Calculated properties

r2SCAN ΔSCF on r2SCAN+rVV10 geometries run on bare Ir(111), surface Ir atom (bonded to 9 Ir, and to Cl and Si of the adsorbate; level with the adsorbate-free surface's top heavy atom) beside reacted SiH2Cl2 (split into Cl2Si (on Ir) and 2 × H (on Ir)), coverage 0.98 per nm² (remark: its lab check passed, but had no case like this; other products may be lower) finished: E_B(Ir 4f7/2) (E_F = 0, calibrated to one experimental line) = 60.45 eV, Ir 4f7/2 binding energy shift relative to the substrate peak = -0.36 eV, initial-state part of BE(Ir 4f7/2) − BE(substrate Ir 4f7/2) = -0.34 eV, final-state (screening) contribution to the Ir 4f7/2 binding energy shift from the substrate line = -0.02 eV